CaSnN2 [R-3m]
functional: HSEsol
volume per atom: 12.7 Å^3/atom

Ba4ZrN4 [P-1], temperature: 300, mass of: N, mass: 127.6
functional: Boltzmann equation in r2SCAN, with N's mass set to 127.6
coherence fraction κC/(κP + κC) at 300 K from r2SCAN BTE calculations with one element's mass modified: 51.99 %
4-phonon to total scattering rate ratio τ_4ph⁻¹/τ_tot⁻¹ for heat-carrying modes with one element's mass rescaled (phonon BTE, r2SCAN, 300 K): 21.5 %
phonon mean free path at 50% cumulative lattice thermal conductivity at 300 K (BTE, r2SCAN, one element's mass changed): 1.8 nm
κL along a at 300 K (BTE, r2SCAN, one element's mass modified): 0.63 W/m·K
b-direction κph at 300 K from the Peierls–Boltzmann equation at the r²SCAN level, with one element assigned a different atomic mass: 0.55 W/m·K
κph ∥ c (300 K, phonon BTE, DFT-r2SCAN, modified mass for one element): 0.61 W/m·K

NaGeB6 [Imma]
functional: r²SCAN
ΔHf: 0.01 eV/atom

SrNi2F6 [P-31m]
functional: r2SCAN+U
ρ: 4.24 g/cm3
energy above the lowest-energy combination of other phases: 14 meV per atom

Ca3La3Bi2Te4 [P-3m1]
functional: Meep, on r2SCAN
wire-grid polarizer extinction ratio at 248 nm: 38.3 dB
wire-grid transmittance T at λ = 248 nm: 43 %

Mg4Te3Se [P-4m2]
functional: ensemble Monte Carlo (on r2SCAN's valleys corrected by HSE06)
electron ⟨v⟩ over the first 50 nm travelled at F = 100 kV/cm: 1.64 10⁷ cm/s
electron drift velocity vd at E = 100 kV/cm: 1.41 10⁷ cm/s

Sn11GeSe24 [P-3m1]
functional: r²SCAN
ΔHf: -0.39 eV/atom

ScRu2Ge2 [I4/mmm]
functional: r²SCAN
magnetic moment per atom: 0.00 μB/atom